Q: What does rev-vdW-DF2 give for the band of the Si-O stretch of O bonded to Hf and Si (one mode per cell) at the reacting site before the step O-H* + O-HfCl3* → (O)2HfCl2* + HCl (earlier: HfCl4 binds at O-H and loses Cl as HCl) on amorphous SiO2 with 4.1 OH per nm² (1.5 nm² cell) (remark: one small patch, and a learned potential made the glass)?
A: The mean length of the stretching bonds is 1.599 Å.

Task: estimate the HSE result for the Sr-Ta pair (Sr_Hf–Ta_Hf) in hafnium zirconate (#7) (polar orthorhombic phase, Hf and Zr in alternate (001) planes, charge 0, spin 1/2, about C1 symmetry, nucleus: O with 1 Hf at 2.08 Å, 1 O at 2.08 Å, 1 Zr at 2.10 Å and 1 Sr at 2.33 Å, with the most spin) (remark: this charge is never the stable one).
Answer: isotropic ¹⁷O hyperfine coupling a -55.3 MHz, axial ¹⁷O hyperfine coupling b (A∥ = a + 2b) -96.5 MHz, quadrupole coupling eQVzz/h of ¹⁷O -10.0 MHz, field-gradient asymmetry η 0.38, net spin on the atom (in its Voronoi cell) 0.597 electrons and net s spin on the atom (in its PAW sphere) 0.011 electrons

Task: estimate the HSE06 on r²SCAN geometries result for an O atom (bonded to 3 In and 1 Ga at 1.85 to 2.26 Å) in amorphous indium-gallium oxide (3:1 In:Ga) (non-defective cell, melt-quench realization 8) (remark: such values missed their lab check; a learned potential made the glass).
Answer: quadrupole coupling C_Q of ¹⁷O -3.08 MHz

Q: What does RPBE on r²SCAN geometries give for vacancy-mediated migration of Cd in gold (#225) (Au-site substitutional–vacancy pair, vacancy also on the Au site) (remark: not checked against measurements)?
A: The migration barrier (in all three dimensions) is 0.44 eV, the top of the highest hop in which the guest moves (above the lowest guest-vacancy pair) is 0.35 eV and the solute-vacancy binding energy (positive if they attract) is 0.03 eV.

Q: What does r²SCAN on HSE06 geometries give for Se on O's site in monoclinic ZrO2 (P21/c) (charge +1, spin 1/2, on the O site with 3 Zr at a mean 2.09 Å, about C1 symmetry, nucleus: Zr with 6 O at 2.03 to 2.25 Å and 1 Se at 2.95 Å, 2.95 Å from the atom with the most spin) (remark: this charge is never the stable one; the isotropic part lacks core polarization; in a test radical the isotropic part was over 25% off the all-electron value)?
A: The axial ⁹¹Zr hyperfine coupling b (A∥ = a + 2b) is -2.87 MHz.

Q: What does LAK on r²SCAN geometries give for a Zn atom (neighbours O at 1.93, 2.01 and 2.06 Å; H at 1.89 Å; nearest metal In at 2.79 Å; 1.77 Å from the defect) at an O vacancy holding one H (charge 0; as H on metal; the missing O was bonded to 3 In and 1 Zn; nearest metals Zn at 1.8 Å, In at 1.9 Å, In at 2.3 Å, In at 2.3 Å and Ga at 3.5 Å) in InGaZnO4 (amorphous) (remark: a learned potential made the glass; it may ionize in a larger cell; this form is never the stable one in HSE06)?
A: The net s spin on the atom (in its PAW sphere) is 0.023 electrons, the net p spin on the atom (in its PAW sphere) is 0.020 electrons and the net d spin on the atom (in its PAW sphere) is 0.012 electrons.

Task: estimate the r²SCAN result for S migration by the interstitial mechanism in wurtzite ZnO (P63mc) (path: the lowest for long-range travel within one plane, charge +2) (remark: not checked against measurements).
Answer: migration barrier 0.86 eV

Q: What does RPBE//rev-vdW-DF2 give for SiH3CH3* → CH3* + SiH3* over CoSi(100) terminated by Co and Si, CO precoverage 3.4 nm⁻² (in-plane cell area 1.17 nm²) (remark: the clean surface was searched harder than the layer; the clean surface's value is doubtful)?
A: The energy of the transition state less that on the clean surface, both relative to the gas is 0.04 eV.

Task: estimate the optB86b-vdW result for monolayer MgCl2 on monolayer PtSe2 in antiparallel AbC AcB stacking (stacking order: bottom → top, anions: uppercase, in-plane lattices: strained to match) (remark: not checked against measurements).
Answer: electrostatic potential step (vacuum above minus below) 202.7 mV, interlayer shear mode of rigid layers 17.4 cm-1 and interlayer breathing mode of rigid layers 33.2 cm-1

Q: What does HSE give for a V_O–F complex near the SiO2/polar Al0.25Ga0.75N interface (1.0 Å deep in a-SiO2 beyond interface no. 1 (metal-polar Al0.25Ga0.75N(0001))) (remark: one site in one model; this method missed its lab check)?
A: The transition level above valence band of Al0.25Ga0.75N (+1/-1) is 3.52 eV.

Task: estimate the HISS result for a Si monovacancy near the interface between Si2N2O and Si(001) (in Si, 9.0 Å from interface 2, site coordinated by 4 Si, E_F at the Si VBM, chemical potential referenced to Si) (remark: one site in one model; a broken-symmetry spin state; not checked against measurements).
Answer: formation energy (charge 0) 4.48 eV

Task: estimate the rev-vdW-DF2 result for the reaction Al(CH3)* → Al* + CH3* on Al-terminated γ-TiAl(110) precovered with 15.3 Al per nm² (1.37 nm² cell).
Answer: Al-C distance in the transition state (breaking bond) 2.22 Å, magnitude of the transition state's imaginary frequency (rigid slab) 116 cm-1, net Bader charge on the adsorbate in the transition state -0.55 e and zero-point correction to the forward barrier -0.04 eV

Q: What does DFT-LDA give for layered hexagonal (held flat) GaN with Li on 4.17% of the cation sites and Ta on 4.17% of the cation sites (stress-free, one quasi-random Ga44Li2Ta2N48 cell) (remark: not checked against measurements)?
A: The energy relative to the wurtzite phase is 377.6 meV per formula unit.

Task: estimate the HSE06 on r²SCAN geometries result for an O atom (bonded to 1 In and 3 Ga at 1.89 to 2.46 Å) in amorphous indium-gallium oxide (1:5 In:Ga) (non-defective cell, melt-quench realization 4) (remark: such values missed their lab check; a learned potential made the glass).
Answer: quadrupole coupling C_Q of ¹⁷O -2.24 MHz

Q: What does ωB97X-D3(BJ) give for gaseous Ge(MeCp)2⁻ (doublet, rearranged, anion of: bis(methylcyclopentadienyl)germanium)?
A: The zero-point energy is 6.019 eV.

Q: What does HSE give for the Ba-vacancy pair (Ba_Hf–V_O) in monoclinic hafnium dioxide (#14) (most favourable atomic arrangement for each defect charge) (remark: the supercell may bias an open shell's anisotropy; not checked against measurements)?
A: The change in formation energy at a hydrostatic volume change of -1.5% (charge -1, Fermi level at the valence band top) is 210 meV, the change in formation energy at a hydrostatic volume change of +1.5% (charge -1, Fermi level at the valence band top) is -223 meV, the change in formation energy at -2% biaxial strain in the (001) plane (charge -1, Fermi level at the valence band top) is 574 meV, the change in formation energy at +2% biaxial strain in the (001) plane (charge -1, Fermi level at the valence band top) is -545 meV, the change in formation energy at -1% strain under uniaxial stress along [100] (charge -1, Fermi level at the valence band top) is 72 meV and the change in formation energy at +1% strain under uniaxial stress along [100] (charge -1, Fermi level at the valence band top) is -90 meV.

Q: What does r²SCAN+rVV10 give for the reaction F* + H* → HF(g) (recombinative desorption) at two bonded surface atoms (Si-F and C-H) on otherwise hydrogen-terminated 4H-SiC(11-20) surface (in-plane supercell area of 1.07 nm²)?
A: The change in the cell's outward dipole (at the transition state, from the surface before the step) is -0.25 e Å and the change in the cell's outward dipole (after the step, with any gaseous product gone, from the surface before the step) is 0.04 e Å.

Q: What does RPBE//rev-vdW-DF2 give for the reaction Mo(N(CH3)2)* → Mo* + N(CH3)2* on Mo/Si-terminated tetragonal MoSi2(110) (remark: this method puts whole depositions too far uphill)?
A: The reaction energy (each species adsorbed separately) is 0.91 eV.

Q: What does rev-vdW-DF2 give for the reaction AlH3(N(CH3)3)* → AlH3* + N(CH3)3* on Al-terminated Al3Ti(110) precovered with 15.0 F per nm² (1.4 nm² cell) (remark: this method missed its lab check on clean surfaces' barriers; the surface itself rearranges; counts from the reactant's rearranged layer; may include a further rebuilding of the surface; it binds differently on the clean surface)?
A: The energy of the transition state less that on the clean surface, both relative to the gas is 1.48 eV.

Task: estimate the GGA-PBEsol result for grain boundary diffusion of Hf along the Σ5 (210)[001] symmetric tilt grain boundary in fcc Cu (remark: the same calculation in r2SCAN missed its lab check).
Answer: activation energy including any defect formation (along [001]) 1.76 eV, activation energy including any defect formation (along [1-20]) 2.05 eV, activation energy in the easiest direction minus the bulk's 0.02 eV and activation energy in the easiest direction minus the bulk's, plus the segregation energy -1.24 eV

Q: What does r²SCAN+rVV10 give for Mo substituting for Si at the coincidence interface of Si-terminated CoSi2(111) with two sheets of graphene (one solute atom per 1.10 nm², matched at 3:7 surface cells, rotated by 10.9°, graphene strained by 0.1% and 0.1%) (remark: the same calculation in r2SCAN missed its lab check; an idealized interface, with no sites tried inside the graphene)?
A: The Rice-Wang change in the work of separation per solute atom (negative if embrittling) (solute on the CoSi2 fracture surface) is 0.02 eV and the change in the work of separation per area (solute on the CoSi2 fracture surface) is 0.00 J/m².

Q: What does rev-vdW-DF2 give for the ALD surface step Rh(CH2CHCH2)3* + O* → Rh(CH2CHCH2)2(CH2CHCH)* + OH* on Rh(211) with 7.9 nm⁻² of preadsorbed O (in-plane cell area 1.78 nm²) (remark: this method missed its lab check on clean surfaces' barriers; the layer rearranges into a higher form than its reference, and a lower one may exist; the barrier may be far too high, as the path may not begin at the reactant's lowest pose)?
A: The activation barrier from the separately adsorbed reactants is 1.32 eV.

Q: What does rev-vdW-DF2 give for the reaction Cu(hfac)2(g) + 2 [Al(CH3)2Cl]2(g) + 21/2 H2(g) → CuAl(s) + Al(hfac)(CH3)2(g) + 2 Al(CH3)Cl2(g) + CH3CCH(g) + C2H4(g) + 4 CH4(g) + 2 H2O(g) + 6 HF(g) (hfac: hexafluoroacetylacetonate) (remark: this method missed its lab check, putting depositions too far uphill)?
A: The electronic reaction energy is -5.72 eV, the reaction free energy with each gas at 1 bar (200 °C) is -7.90 eV, the reaction free energy with each gas at 1 bar (300 °C) is -8.62 eV and the reaction free energy with each gas at 1 bar (400 °C) is -9.30 eV.

Task: estimate the optB86b-vdW on r²SCAN geometries result for vacancy-mediated migration of Zr in AlOs (#221) (initial configuration Zr on Os site plus V(Os), ground-state pair has Zr shifted to the Al site) (remark: the same calculation in r2SCAN missed its lab check; an upper bound).
Answer: activation energy of diffusion at a fixed vacancy concentration 2.74 eV